Simulation summary

At the PBE level, TaCu [Pm-3m] (started as P4/mmm) shows an energy per atom referenced to the CuPt-type structure of -66.01 meV per atom.
At the PET-OMat-S (machine-learned potential) level, L10 NiFe [P4/mmm, #123] (P4/mmm starting geometry) shows an energy per atom referenced to the CuPt-type structure of -56.36 meV per atom.
At the PET-OMAD-S (machine-learned potential) level, AuAg [Pm-3m] shows an energy per atom referenced to the CuPt-type structure of 44.09 meV per atom.
At the WC level, B2 MgSc [Pm-3m, #221] (initial structure: CsCl type) (remark: doubtful: it includes the strain energy of another functional's geometry) shows an energy per atom referenced to the CuPt-type structure of -56.12 meV per atom.